First-principles data

surface reaction Ru(C2H5)* + H* = Ru* + C2H6* on the (0001) facet of Ru; harmonic transition-state theory on RPBE//rev-vdW-DF2 (remark: only an estimate, as no saddle converged); log10 of the forward rate constant in s⁻¹ (200 °C, per site at unit coverages) 5.4; log10 of the forward rate constant in s⁻¹ (300 °C, per site at unit coverages) 6.9; log10 of the forward rate constant in s⁻¹ (400 °C, per site at unit coverages) 7.9; log10 of the backward rate constant in s⁻¹ (300 °C, per site at unit coverages) 9.7
reaction Mo(C6H6)2* → Mo(cyclo[CCHCHCHCHCH])(C6H6)* + H* on Mo(110) precovered with 4.6 NH per nm², surface cell area 1.75 nm²; harmonic transition-state theory on RPBE//rev-vdW-DF2 (remark: may be too fast, as any rise to the separated fragments isn't counted; the reactant is unbound in this method, so this means little); log10 of the forward rate constant in s⁻¹ (200 °C) 5.5; log10 of the forward rate constant in s⁻¹ (300 °C) 6.8; log10 of the forward rate constant in s⁻¹ (400 °C) 7.8
the reaction Ir(cyclo[CCHCHCHCH])* → Ir* + cyclo[CCHCHCHCH]* on Ir(211); harmonic transition-state theory on RPBE//rev-vdW-DF2; log10 of the forward rate constant in s⁻¹ (200 °C) -0.8; log10 of the forward rate constant in s⁻¹ (300 °C) 1.7; log10 of the forward rate constant in s⁻¹ (400 °C) 3.4; log10 of the backward rate constant in s⁻¹ (300 °C, per site at unit coverages) 6.2
*CH3C(CH)O → *CH3C(C)O + *H over Rh(111); harmonic transition-state theory on r2SCAN+rVV10//rev-vdW-DF2 (remark: the same calculation in rev-vdW-DF2 missed its lab check on barriers; the slab's lower magnetic state isn't used); log10 of the forward rate constant in s⁻¹ (200 °C) 8.6; log10 of the forward rate constant in s⁻¹ (300 °C) 9.4; log10 of the forward rate constant in s⁻¹ (400 °C) 10.0; log10 of the backward rate constant in s⁻¹ (300 °C, per site at unit coverages) 7.9